Cd3Zn13O2S14 (space group P-4m2), (201) surface by r²SCAN (remark: may be polar) -> surface energy γ 0.60 J/m²
(110)-oriented orthorhombic NbW9 surface (space group Cmmm) by r²SCAN -> surface energy γ 3.72 J/m²
CsK2LuNb2O8 (space group P-3), (01-12) surface by r²SCAN -> surface energy γ 0.48 J/m²
(110)-oriented monoclinic CdHg3O16PbSn3Zn4 surface (space group P2) by r²SCAN -> surface energy γ 0.75 J/m²
(110)-oriented orthorhombic Ga3Lu2N3Zr4 surface (space group Cmcm) by r²SCAN -> surface energy γ 1.74 J/m²
(11-20)-oriented trigonal CsK2Nb2O8Y surface (space group P3m1) by r²SCAN -> surface energy γ 0.50 J/m²
CsRb2YNb2O8 (space group P-3m1), (01-12) surface by r²SCAN -> surface energy γ 0.47 J/m²
(331)-oriented cubic GaIr6Ta surface (space group Fm-3m) by r²SCAN -> surface energy γ 2.70 J/m²